{"compound": "isolated system of one neutral cesium atom and one neutral tungsten atom", "system": "state: lowest found, ratio: interaction energy / unscreened nuclear repulsion energy", "method": "scalar-relativistic r²SCAN", "remark": "not checked against measurements; lacks spin-orbit coupling, which matters here", "screening function at r = 2 Å": 0.000188, "screening function at r = 2.2 Å": 8.01e-05, "screening function at r = 2.4 Å": 2.33e-05, "screening function at r = 2.6 Å": -1.04e-05, "screening function at r = 2.8 Å": -3.25e-05}
{"compound": "isolated system of one neutral iron atom and one neutral tungsten atom", "system": "state: lowest found, ratio: interaction energy / unscreened nuclear repulsion energy", "method": "scalar-relativistic r²SCAN", "remark": "not checked against measurements", "screening function at r = 0.7 Å": 0.0173, "screening function at r = 0.8 Å": 0.0109, "screening function at r = 0.9 Å": 0.00697}
{"compound": "isolated system of one neutral cobalt atom and one neutral selenium atom", "system": "state: lowest found, ratio: interaction energy / unscreened nuclear repulsion energy", "method": "scalar-relativistic r²SCAN", "remark": "not checked against measurements; r2SCAN's free Co atom has a configuration that isn't the lowest in CCSD(T)", "screening function at r = 1.5 Å": 0.000620, "screening function at r = 1.6 Å": 0.000184, "screening function at r = 1.8 Å": -0.000324, "screening function at r = 2 Å": -0.000533}
{"compound": "isolated system of one neutral cadmium atom and one neutral gold atom", "system": "state: lowest found, ratio: interaction energy / unscreened nuclear repulsion energy", "method": "scalar-relativistic r²SCAN", "remark": "not checked against measurements", "screening function at r = 1.5 Å": 0.000989, "screening function at r = 1.6 Å": 0.000667, "screening function at r = 1.8 Å": 0.000273, "screening function at r = 2 Å": 7.9e-05, "screening function at r = 2.2 Å": -1.16e-05, "screening function at r = 2.4 Å": -4.88e-05}
{"compound": "isolated system of one neutral arsenic atom and one neutral cesium atom", "system": "state: lowest found, ratio: interaction energy / unscreened nuclear repulsion energy", "method": "scalar-relativistic r²SCAN", "remark": "not checked against measurements", "screening function at r = 1.3 Å": 0.00339, "screening function at r = 1.4 Å": 0.00250, "screening function at r = 1.5 Å": 0.00182, "screening function at r = 1.6 Å": 0.00130, "screening function at r = 1.8 Å": 0.000645, "screening function at r = 2 Å": 0.000297}
{"compound": "isolated system of one neutral neon atom and one neutral tellurium atom", "system": "state: lowest found, ratio: interaction energy / unscreened nuclear repulsion energy", "method": "scalar-relativistic r²SCAN", "remark": "not checked against measurements", "screening function at r = 1.8 Å": 0.000864, "screening function at r = 2 Å": 0.000607, "screening function at r = 2.2 Å": 0.000355, "screening function at r = 2.4 Å": 0.000195, "screening function at r = 2.6 Å": 0.000103, "screening function at r = 2.8 Å": 5.08e-05}
{"compound": "isolated system of one neutral chromium atom and one neutral arsenic atom", "system": "state: lowest found, ratio: interaction energy / unscreened nuclear repulsion energy", "method": "scalar-relativistic r²SCAN", "remark": "not checked against measurements", "screening function at r = 2 Å": -0.000249, "screening function at r = 2.2 Å": -0.000381}
{"compound": "isolated system of one neutral iron atom and one neutral ruthenium atom", "system": "state: lowest found, ratio: interaction energy / unscreened nuclear repulsion energy", "method": "scalar-relativistic r²SCAN", "remark": "not checked against measurements", "screening function at r = 1.2 Å": 0.00245, "screening function at r = 1.3 Å": 0.00145, "screening function at r = 1.4 Å": 0.000813, "screening function at r = 1.5 Å": 0.000415, "screening function at r = 1.6 Å": 0.000126, "screening function at r = 1.8 Å": -0.000158}
{"compound": "isolated system of one neutral selenium atom and one neutral antimony atom", "system": "state: lowest found, ratio: interaction energy / unscreened nuclear repulsion energy", "method": "scalar-relativistic r²SCAN", "remark": "not checked against measurements", "screening function at r = 0.3 Å": 0.124, "screening function at r = 0.35 Å": 0.0981, "screening function at r = 0.4 Å": 0.0791, "screening function at r = 0.45 Å": 0.0626, "screening function at r = 0.5 Å": 0.0503, "screening function at r = 0.6 Å": 0.0341}
{"compound": "isolated system of one neutral neon atom and one neutral iron atom", "system": "state: lowest found, ratio: interaction energy / unscreened nuclear repulsion energy", "method": "scalar-relativistic r²SCAN", "remark": "not checked against measurements", "screening function at r = 2.8 Å": 3.26e-05}
{"compound": "an isolated pair of neutral Tc and Cs atoms", "system": "lowest electronic state found, the interaction energy over the bare nuclei's repulsion", "method": "scalar-relativistic r²SCAN", "remark": "not checked against measurements; r2SCAN's free Tc atom has a configuration that isn't the lowest in CCSD(T)", "screening function at r = 1.1 Å": 0.00576, "screening function at r = 1.2 Å": 0.00415, "screening function at r = 1.3 Å": 0.00297, "screening function at r = 1.4 Å": 0.00210, "screening function at r = 1.5 Å": 0.00147, "screening function at r = 1.6 Å": 0.00102}
{"compound": "isolated neutral Be–Be diatomic system", "system": "state: lowest found, ratio: interaction energy / unscreened nuclear repulsion energy", "method": "scalar-relativistic r²SCAN", "remark": "not checked against measurements", "screening function at r = 0.6 Å": 0.110, "screening function at r = 0.7 Å": 0.0872, "screening function at r = 0.8 Å": 0.0719, "screening function at r = 0.9 Å": 0.0601, "screening function at r = 1 Å": 0.0497, "screening function at r = 1.1 Å": 0.0402}